r2SCAN on HSE06 geometries run on alpha-aluminum oxide, Mn substitutional on Al, charge -1, spin 5/2, about C3 symmetry, nucleus: Al with 6 O at 1.90 to 1.93 Å, 2.76 Å from the atom with the most spin (remark: the isotropic part lacks core polarization) finished: ²⁷Al isotropic hyperfine coupling constant = -0.45 MHz, b(²⁷Al) = (A∥ − A_iso)/2 = 0.86 MHz
DD-PBE0 on HSE06 geometries run on wurtzite aluminum nitride, Ca substitutional on Al, charge +1, spin 1, about Cs symmetry, nucleus: Al with 4 N at 1.85 to 1.91 Å, 1.91 Å from the atom with the most spin, mean of 2 alike (remark: the isotropic part lacks core polarization) finished: ²⁷Al isotropic hyperfine coupling constant = -13.9 MHz, b(²⁷Al) = (A∥ − A_iso)/2 = 0.41 MHz